DFT results

We ran MACE-MPA-0 (machine-learned potential) on orthorhombic Sr2HfZrP4 (Imma) and found that its mean atomic volume is 23 Å^3/atom.
When trigonal Sn2Pb2SSe3 (P3m1) is calculated with r2SCAN meta-GGA (remark: doubtful), the CBM effective mass is 0.67 m0.
When CS2 (P42/mnm) (at 2 GPa) is calculated with HISS, the CBM effective mass is 0.84 m0.
When Cu2CdHfSe2Te2 (Fmm2) is calculated with PET-MAD-S 1.6 (machine-learned potential), the formation energy is -0.6 eV per atom.